Simulation summary

Compound	Symmetry	Case	Theory	Result
BaGa₂GeIn	C2, no. 5	-	SG4	density of states within about 0.4 eV of the Fermi level 0.381 states/eV per atom
YPd5Si	P4/mmm	Cu substituting for Pd (12-fold site), 1 in 20	hybrid DFT (HSE06)	density of states within about 0.4 eV of the Fermi level 0.148 states/eV per atom
ordered Ta₀.₅Nb₀.₅Ru₃	I4/mmm, no. 139	neutral Nb monovacancy (VNb), 32-site supercell	r2SCAN+SOC	density of states within about 0.4 eV of the Fermi level 1.118 states/eV per atom
Al₈NiZr₂	P4/mmm, no. 123	neutral Al monovacancy (VAl) (site 3 of 3), 44-site supercell	r2SCAN+rVV10	density of states within about 0.4 eV of the Fermi level 0.345 states/eV per atom
B₂In₃Rh₆Sn₂	P6̄2m, no. 189	neutral Sn monovacancy (VSn), 26-site supercell	optB88-vdW	density of states within about 0.4 eV of the Fermi level 0.507 states/eV per atom
In₃Te	R3̄m, no. 166	neutral C interstitial (Cᵢ), 28-site supercell	DFT (r2SCAN)	density of states within about 0.4 eV of the Fermi level 0.359 states/eV per atom
Zr3Ti3Sn2Si	P-62m	Mn substituting for Zr, 1 in 9	DFT (r2SCAN)	density of states within about 0.4 eV of the Fermi level 0.565 states/eV per atom; spin polarisation near the Fermi level 6.74 %; net spin moment of the cell 2.551 μB; largest spin moment on one atom 3.973 μB
Ag₃Al₂Ga	Pmmn, no. 59	neutral H interstitial (Hᵢ), 24-site supercell	hybrid DFT (HSE06)	density of states within about 0.4 eV of the Fermi level 0.186 states/eV per atom
MoTa₃	P1̄, no. 2	neutral Ta monovacancy (VTa) (site 3 of 3), 32-site supercell	r2SCAN+SOC	density of states within about 0.4 eV of the Fermi level 0.973 states/eV per atom
Ba₂BiCu₃O₆	P4/mmm, no. 123	-	hybrid DFT (HSE06)	density of states within about 0.4 eV of the Fermi level 0.140 states/eV per atom
fluorite-type PtSn₂	Fm3̄m, no. 225	Cr-for-Pt substitution (CrPt), 1-in-8 replacement	revTPSS	density of states within about 0.4 eV of the Fermi level 0.355 states/eV per atom; net spin moment of the cell 3.235 μB; largest spin moment on one atom 2.886 μB
B27 SiTi	-	-	MGGAC	density of states within about 0.4 eV of the Fermi level 0.355 states/eV per atom
Ba2MnZn2As2O2	I4/mmm	-	DFT (PBEsol)	density of states within about 0.4 eV of the Fermi level 0.298 states/eV per atom; spin polarisation near the Fermi level -62.56 %; largest spin moment on one atom 3.872 μB
Ni₆ScSi₆	P6/mmm, no. 191	-	rSCAN	density of states within about 0.4 eV of the Fermi level 0.466 states/eV per atom
L21 Co₂GaNb	-	-	WC	density of states within about 0.4 eV of the Fermi level 0.485 states/eV per atom; spin polarisation near the Fermi level 15.33 %; largest spin moment on one atom 0.973 μB; magnetocrystalline anisotropy (positive for an easy axis) 0.000 meV/atom; magnetocrystalline anisotropy per volume (positive for an easy axis) 0.000 MJ/m³; orbital moment of the most magnetic element 0.038 μB
NiAs-type IrSn	-	Zr-for-Sn substitution (ZrSn), 12.5% Zr doping	DFT (LDA)	density of states within about 0.4 eV of the Fermi level 0.484 states/eV per atom